r²SCAN+rVV10 with HSE06 band edges run on LaGaO3 (110)/Si2N2O (100) interface finished: valence offset (film less substrate) = 0.281 eV, conduction offset (film less substrate) = -0.865 eV
r²SCAN+rVV10 with HSE06 band edges run on WS2 on ZrSe3 finished: electron barrier from the lower sheet into the upper = 0.795 eV
r²SCAN+rVV10 run on film of Hf (0001) on CaMg2Bi2 (0001) (remark: this method failed a lab check: work of separation) finished: work of separation = 1.69 J/m²
r²SCAN+rVV10 run on film of Hf2Ge (211) on Co2Al9 (101) finished: work of separation = 3.12 J/m², shortest distance across = 2.31 Å, contact potential = 0.0610 eV
r²SCAN+rVV10 with HSE06 band edges run on TlAgTe (001)/Ba3V2O8 (0001) interface finished: valence offset (film less substrate) = 2.84 eV, conduction offset (film less substrate) = -1.63 eV
r²SCAN with HSE06 band edges run on Pd in contact with BP (110) (remark: this method failed a lab check: a barrier's change between two contacts on one III–V crystal; this method failed a lab check: a barrier's change between two nitrides or other such compounds on Si or Ge) finished: electron barrier = 1.25 eV, hole barrier = 0.697 eV
r²SCAN+rVV10 with HSE06 band edges run on Cu2ZnSiS4 (010) with a TiSe2 (0001) overlayer (remark: this method failed a lab check: a barrier's change between two metals on one substrate) finished: electron barrier = 2.03 eV, hole barrier = 0.667 eV
DFT-r2SCAN run on BeTi/a-ZrO2 (remark: a learned potential made the glass) finished: work function of the parted electrode = 3.67 eV, unrelaxed work of separation = 4.32 J/m²
HSE06 with r²SCAN's spin-orbit shift run on monolayer InOCl stacked on monolayer WSe2 finished: calculated lower sheet's gap = 1.72 eV, calculated upper sheet's gap = 4.25 eV
r²SCAN+rVV10 run on film of Ti3AlC (100) on cubic ZnS (110) (remark: this method failed a lab check: work of separation) finished: work of separation = 1.44 J/m²
r²SCAN+rVV10 with HSE06 band edges run on BiF3 (100)/InP (111)B interface finished: valence offset (film less substrate) = -3.85 eV
r²SCAN+rVV10 run on R-3m PtTe(0001) on R-3c Ga2O3(0001) finished: shortest distance across = 2.91 Å, interface dipole = -0.792 eV
r²SCAN+rVV10 with HSE06 band edges run on Cs2SnCl6 (100) with an Ag (100) overlayer, lattice match 4 (remark: this method failed a lab check: a barrier's change between two metals on one substrate) finished: electron barrier = 0.490 eV, hole barrier = 3.43 eV
r²SCAN+rVV10 run on film of Re (0001) on CuInSe2 (101) finished: shortest distance across = 2.48 Å, interface dipole = 0.236 eV
r²SCAN+rVV10 run on monolayer GeS stacked on monolayer HfNBr finished: binding energy = 15.1 meV/Å², spacing = 3.38 Å, interface dipole = 0.132 eV
r²SCAN+rVV10 with HSE06 band edges run on PdSe (001)/GaAs (110) interface finished: valence offset (film less substrate) = -0.281 eV, conduction offset (film less substrate) = -0.679 eV
r²SCAN+rVV10 with HSE06 band edges run on P63/mmc Nb2AlC(0001) on P-4m2 AlInP2(112) [zincblende (110)], fit 3 (remark: this method failed a lab check: a barrier's change between two metals on one substrate) finished: electron barrier = 0.736 eV, hole barrier = 1.45 eV
r²SCAN+rVV10 run on I4/mcm CoSn2(101) on P63mc AlN(10-10), fit 3 finished: shortest distance across = 2.20 Å, interface dipole = 0.0397 eV
r²SCAN+rVV10 run on film of MgAl2Se4 (0001) on BP (110) finished: work of separation = 0.255 J/m², shortest distance across = 3.69 Å, interface dipole = -0.244 eV
r²SCAN+rVV10 run on film of CuGaO2 (11-20) on WSe2 (0001) finished: work of separation = 0.469 J/m², shortest distance across = 2.96 Å, interface dipole = 0.314 eV
HSE06+SOC run on Ge0.875Sn0.125/Ge interface, coherently strained to (001)-oriented Ge0.96875Sn0.03125 finished: hole barrier from the first layer into the second = 0.202 eV, calculated second layer's gap = 0.665 eV
r²SCAN+rVV10 run on Fm-3m LaSb(100) on Fm-3m Cu(100), fit 3 finished: work of separation = 1.73 J/m², shortest distance across = 2.57 Å, contact potential = -0.719 eV
r²SCAN+rVV10 with HSE06 band edges run on hexagonal MoS2 (0001) with a Cu2GeTe3 (121) overlayer (remark: this method failed a lab check: a barrier's change between two metals on one substrate) finished: electron barrier = 0.808 eV, hole barrier = 0.639 eV
DFT-r2SCAN run on Sr in contact with Si (111) finished: interface energy = -0.752 J/m²
r²SCAN+rVV10 with HSE06 band edges run on MgTa2O6 (101)/ScTaO4 (010) interface finished: valence offset (film less substrate) = 0.0499 eV, conduction offset (film less substrate) = -1.30 eV
r²SCAN+rVV10 run on film of WSi2 (001) on Cu2MgSiSe4 (010) finished: shortest distance across = 2.28 Å, interface dipole = 0.325 eV
r²SCAN+rVV10 run on film of Ti2InN (0001) on BaS (100), lattice match 2 finished: shortest distance across = 2.47 Å, interface dipole = 3.07 eV
r²SCAN with HSE06 band edges run on Pt3Pd/a-ZrO2 (remark: a learned potential made the glass; doubtful) finished: hole barrier = 2.81 eV
r²SCAN+rVV10 with HSE06 band edges run on P63/mmc InGaO3(11-20) on I4/m Ba2CaWO6(001) finished: valence offset (film less substrate) = 0.686 eV, conduction offset (film less substrate) = -0.262 eV
DFT-r2SCAN run on Os on AlGaSb2(110) finished: interface energy = 1.44 J/m²
r²SCAN+rVV10 run on film of Ni (100) on ferroelectric orthorhombic ZrO2 (110), lattice match 2 finished: shortest distance across = 1.88 Å, interface dipole = 1.25 eV
r²SCAN+rVV10 with HSE06 band edges run on SnF3 (111)/hexagonal MoTe2 (0001) interface finished: valence offset (film less substrate) = -2.12 eV, conduction offset (film less substrate) = 0.642 eV